First-principles data

## Ti₂NCl [P-6m2, no. 187]
DFT-LDA results
electronic DOS in a window of about ±0.2 eV centered on the Fermi energy: 0.503 states/eV per atom
average electron speed at the Fermi level: 2.698 10⁵ m/s

## Pb₂ZrTiO₆ [I4mm, no. 107], -0.8% biaxial strain parallel to (001)
GGA-PBEsol results
volume per atom: 13.3 A^3/atom